Computed values

Formula & Case & Method & Remark & O 1s BE shift (initial state only) vs. mean O BE of the defect-free film [eV] & O 1s BE shift (initial state only, same atom, defective minus pristine) [eV] \\
\hline
low-density amorphous InGaZnO$_4$ (5.53 g/cm³) & O atom (bonded to 2 Ga and 1 Zn; 3.79 Å from the defect) at an O vacancy (charge +2; the missing O was bonded to 1 In, 1 Ga and 1 Zn; nearest metals Zn at 2.4 Å, In at 2.5 Å, Ga at 2.7 Å, Zn at 3.0 Å and In at 3.2 Å) & DFT-r2SCAN & not checked against measurements; a learned potential made the glass; without the cell's charged background, about 0.2 eV higher per unit of positive charge; with the core hole its sign may differ & 0.14 & -0.08 \\